Computed values

## film of RbI(110) [Fm-3m] on Lu<sub>2</sub>O<sub>3</sub>(110) [Ia-3]
r2SCAN+rVV10 with HSE06 band edges results
E<sub>v</sub>(RbI) - E<sub>v</sub>(Lu<sub>2</sub>O<sub>3</sub>): 0.110 eV
E<sub>c</sub>(RbI) - E<sub>c</sub>(Lu<sub>2</sub>O<sub>3</sub>): -1.00 eV

## film of SrSe(100) [Fm-3m] on CaTe(100) [Fm-3m], coincidence cell 2
r2SCAN+rVV10 with HSE06 band edges results
E<sub>v</sub>(SrSe) - E<sub>v</sub>(CaTe): -0.706 eV
E<sub>c</sub>(SrSe) - E<sub>c</sub>(CaTe): 0.209 eV

## film of KNdTe<sub>2</sub>(10-14) [R-3m] on InGaSb<sub>2</sub>(100) [P-4m2] [zincblende (110)]
r2SCAN+rVV10 with HSE06 band edges results
remark: 4f levels left out
E<sub>v</sub>(KNdTe<sub>2</sub>) - E<sub>v</sub>(InGaSb<sub>2</sub>): -0.893 eV
E<sub>c</sub>(KNdTe<sub>2</sub>) - E<sub>c</sub>(InGaSb<sub>2</sub>): 0.583 eV

## film of InGaO<sub>3</sub>(11-20) [P6<sub>3</sub>/mmc] on Ge(110) [Fd-3m]
r2SCAN+rVV10 with HSE06 band edges results
E<sub>v</sub>(InGaO<sub>3</sub>) - E<sub>v</sub>(Ge): -3.32 eV
E<sub>c</sub>(InGaO<sub>3</sub>) - E<sub>c</sub>(Ge): -0.693 eV

## Pca21 Bi2MoO6(120) on R-3 MgPdF6(01-12)
r2SCAN+rVV10 with HSE06 band edges results
E<sub>v</sub>(Bi<sub>2</sub>MoO<sub>6</sub>) - E<sub>v</sub>(MgPdF<sub>6</sub>): 3.00 eV
E<sub>c</sub>(Bi<sub>2</sub>MoO<sub>6</sub>) - E<sub>c</sub>(MgPdF<sub>6</sub>): 1.81 eV

## film of La<sub>2</sub>Pd<sub>2</sub>O<sub>5</sub>(110) [P4<sub>2</sub>/m] on SnO<sub>2</sub>(101) [P4<sub>2</sub>/mnm]
r2SCAN+rVV10 with HSE06 band edges results
E<sub>v</sub>(La<sub>2</sub>Pd<sub>2</sub>O<sub>5</sub>) - E<sub>v</sub>(SnO<sub>2</sub>): 1.70 eV
E<sub>c</sub>(La<sub>2</sub>Pd<sub>2</sub>O<sub>5</sub>) - E<sub>c</sub>(SnO<sub>2</sub>): 1.70 eV

## P63/mmc MoTe2(0001) on R-3m CdCN2(11-20)
r2SCAN+rVV10 with HSE06 band edges results
E<sub>v</sub>(MoTe<sub>2</sub>) - E<sub>v</sub>(CdCN<sub>2</sub>): 0.0633 eV
E<sub>c</sub>(MoTe<sub>2</sub>) - E<sub>c</sub>(CdCN<sub>2</sub>): -2.33 eV

## P-31m PbSb2O6(11-20) on P-6m2 InSe(0001)
r2SCAN+rVV10 with HSE06 band edges results
E<sub>v</sub>(PbSb<sub>2</sub>O<sub>6</sub>) - E<sub>v</sub>(InSe): -1.54 eV
E<sub>c</sub>(PbSb<sub>2</sub>O<sub>6</sub>) - E<sub>c</sub>(InSe): 0.570 eV

## film of Mg<sub>2</sub>Si(111) [Fm-3m] on MgTe(10-10) [P6<sub>3</sub>mc]
r2SCAN+rVV10 with HSE06 band edges results
E<sub>v</sub>(Mg<sub>2</sub>Si) - E<sub>v</sub>(MgTe): 1.63 eV
E<sub>c</sub>(Mg<sub>2</sub>Si) - E<sub>c</sub>(MgTe): -0.941 eV

## film of NaCl(100) [Fm-3m] on Bi<sub>2</sub>SiO<sub>5</sub>(100) [Cmc2<sub>1</sub>]
r2SCAN+rVV10 with HSE06 band edges results
E<sub>v</sub>(NaCl) - E<sub>v</sub>(Bi<sub>2</sub>SiO<sub>5</sub>): -0.565 eV
E<sub>c</sub>(NaCl) - E<sub>c</sub>(Bi<sub>2</sub>SiO<sub>5</sub>): 2.38 eV

## film of CaBr<sub>2</sub>(010) [Pnnm] on SrTiO<sub>3</sub>(110) [Pm-3m]
r2SCAN+rVV10 with HSE06 band edges results
E<sub>v</sub>(CaBr<sub>2</sub>) - E<sub>v</sub>(SrTiO<sub>3</sub>): 0.551 eV
E<sub>c</sub>(CaBr<sub>2</sub>) - E<sub>c</sub>(SrTiO<sub>3</sub>): 3.10 eV

## film of SrIn<sub>2</sub>P<sub>2</sub>(0001) [P6<sub>3</sub>/mmc] on SiO<sub>2</sub>(001) [P4<sub>1</sub>2<sub>1</sub>2]
r2SCAN+rVV10 with HSE06 band edges results
E<sub>v</sub>(SrIn<sub>2</sub>P<sub>2</sub>) - E<sub>v</sub>(SiO<sub>2</sub>): 3.88 eV
E<sub>c</sub>(SrIn<sub>2</sub>P<sub>2</sub>) - E<sub>c</sub>(SiO<sub>2</sub>): -2.67 eV